DFT results

Compound	Symmetry	Theory	Remark	Energy of mixing from In2STe2 and In2OTe2 in the I41md structure [meV/atom]
In4SOTe4	Imm2	BLYP	doubtful: it includes the strain energy of another functional's geometry	1.082